Simulation summary

We ran r2SCAN+rVV10 on cubic Bi₁₂TiO₂₀ (I23, #197) and found that its net magnetic moment is 0.0 μB per atom. We ran r2SCAN+U on BaCr2(P2O7)2 (P-1) and found that its net magnetic moment is 0.0 μB per atom. When rhombohedral Ba₂PtAl (R3m, #160) is calculated with r²SCAN (remark: the magnetic order is undecided), the net magnetic moment is 0.2 μB per atom. We ran HSE on monoclinic Cu₃TaTeSe₂S (Cm, #8) and found that its net magnetic moment is 0.0 μB per atom. When tetragonal ZrGe₂O₆ (P4₂/mnm, #136) is calculated with r2SCAN+rVV10, the net magnetic moment is 0.0 μB per atom. When rhombohedral PbMg(CO₃)₂ (R3̄, #148) is calculated with r2SCAN+rVV10, the net magnetic moment is 0.0 μB per atom. When Ruddlesden-Popper Ba2SnO4 (I4/mmm) is calculated with HSE06+D3, the net magnetic moment is 0.0 μB per atom. When orthorhombic BaCrN₂ (Cmce, #64) is calculated with r²SCAN, the net magnetic moment is 0.0 μB per atom. When orthorhombic Ti₃GeO (Cmcm, #63) is calculated with r²SCAN, the net magnetic moment is 0.0 μB per atom. We ran r²SCAN on tetragonal Os₂Al₃ (I4/mmm, #139) and found that its net magnetic moment is 0.0 μB per atom. We ran r2SCANh on monoclinic Bi₂Si₂O₇ (C2/m, #12) and found that its net magnetic moment is 0.0 μB per atom. When orthorhombic Al₂GeO₅ (Cmcm, #63) is calculated with r²SCAN, the net magnetic moment is 0.0 μB per atom. When rhombohedral Al₄C₃ is calculated with r2SCAN+rVV10, the net magnetic moment is 0.0 μB per atom. We ran r²SCAN on perovskite MnVO₃ (Pnma, #62) (remark: the magnetic order is undecided) and found that its net magnetic moment is 1.2 μB per atom. When monoclinic YScO₂(O₂) (P2₁/m, #11) is calculated with HSE, the net magnetic moment is 0.0 μB per atom. We ran r²SCAN on orthorhombic Sr₄Zn₃Ge (Amm2, #38) and found that its net magnetic moment is 0.0 μB per atom. We ran HSE on tetragonal SrLa₄ON₄ (I4, #79) and found that its net magnetic moment is 0.0 μB per atom. We ran r²SCAN on L12 NbRu₃ and found that its net magnetic moment is 0.0 μB per atom. When Li4Ni3Ti5O16 (P2/m) is calculated with r2SCAN+U, the net magnetic moment is 0.1 μB per atom. We ran HSE on tetragonal AgZrF₆ (I4/m, #87) (remark: the magnetic order is undecided) and found that its net magnetic moment is 0.0 μB per atom. When TiVP (Pnma) is calculated with r²SCAN, the net magnetic moment is 0.0 μB per atom. When WC-type ZrSe (P-6m2) is calculated with r²SCAN, the net magnetic moment is 0.0 μB per atom. When monoclinic Ga₃BN₄ (Cm, #8) is calculated with r2SCANh, the net magnetic moment is 0.0 μB per atom. We ran r²SCAN on In2GeS (I-42d) and found that its net magnetic moment is 0.0 μB per atom. When Ti₂NCl₂ MXene is calculated with rev-vdW-DF2, the net magnetic moment is 0.0 μB per atom. We ran r2SCAN+rVV10 on monoclinic Mg₂CdTe₃ (Cc, #9) and found that its net magnetic moment is 0.0 μB per atom. When monoclinic BiO₂ (C2/c, #15) is calculated with HSE, the net magnetic moment is 0.0 μB per atom. We ran r2SCAN+rVV10 on hexagonal Ba₂RhAu (P6₃/mmc, #194) and found that its net magnetic moment is 0.0 μB per atom. We ran r²SCAN on rhombohedral K₂TiSi₃O₉ (R3, #146) and found that its net magnetic moment is 0.0 μB per atom. In the lab, DyV2Fe10 (phase not stated) shows a saturation moment per atom of 0.518 μB (5 K). When orthorhombic DyV₂Fe₁₀ (Immm, #71) is calculated with r²SCAN (remark: 4f moments left out), the net magnetic moment is 1.5 μB per atom. When Sr2Zn3Ge (Cm) is calculated with r²SCAN, the net magnetic moment is 0.0 μB per atom. When rhombohedral Zn₃MnFe₈O₁₆ (R3m, #160) is calculated with r2SCAN+U, the net magnetic moment is 0.0 μB per atom.